Simulation summary

Within harmonic transition-state theory on rev-vdW-DF2, the reaction Rh(MeCp)(chd)* → Rh(MeCp)* + chd* on Rh(111) precovered with 1.3 (MeCp) per nm² (1.57 nm² cell, chd: 1,3-cyclohexadiene) (remark: this method missed its lab check on clean surfaces' barriers; the barrier may be too high, as the path starts above the reactants' lowest state; the saddle is mainly another motion than the bond's breaking; may be too fast, as any rise to the separated fragments isn't counted) is found to have a decadic logarithm of the forward rate coefficient in s⁻¹ at 200 °C of -1.3, a decadic logarithm of the forward rate coefficient in s⁻¹ at 300 °C of 1.0, a decadic logarithm of the forward rate coefficient in s⁻¹ at 400 °C of 2.6 and a decadic logarithm of the reactive sticking coefficient at 300 °C in the absence of blocking by the layer of -7.3.